Computed values

Task: estimate the DFT-r2SCAN result for Sc3SnC in Pm-3m.
Answer: E$_f$ -0.90 eV per atom